DFT results

| formula | symmetry | case | functional | remark | result |
|---|---|---|---|---|---|
| bulk SrF<sub>2</sub> crystal | Fm-3m | etch reaction SrF2(s) + iPrOH(g) → SrF(OiPr)(g) + HF(g) | r2SCAN+rVV10 | - | ΔE<sub>rxn</sub> per atom removed (overall reaction) 5.34 eV |
| Mg_1 on clean NiAl(110) | - | - | r2SCAN+rVV10 | this method missed its lab check on metal adatoms | adatom adsorption energy, E<sub>ads</sub> = E(slab+atom) − E(slab) − E(atom) -2.050 eV |
| amorphous 1:4:1 indium-gallium-zinc oxide | - | Ga atom (bonded to 5 O; 3.42 Å from the defect) at an O vacancy (charge +2; the missing O was bonded to 2 Ga and 1 Zn; nearest metals Ga at 1.9 Å, Zn at 2.1 Å, Ga at 2.6 Å, Ga at 3.4 Å and Ga at 3.4 Å) | HSE06 on r2SCAN geometries | such values missed their lab check; a learned potential made the glass; includes a lasting rearrangement of the glass | ⁷¹Ga quadrupole coupling constant (C_Q) -10.9 MHz |
| gas-phase ligand exchange Rh(hfac)(CO)2 + SiH2Cl2 → RhCl(CO)2 + SiH2ClOC(CF3)(CHC(CF3)(O)) | - | hfac: hexafluoroacetylacetonate | ωB97X-D3(BJ) | - | activation entropy ΔS‡ at 298 K and 1 bar for the singlet pathway from isolated reactants -178.9 J/(mol K); zero-point energy of the singlet transition state relative to the separated reactants 2.3 kJ/mol |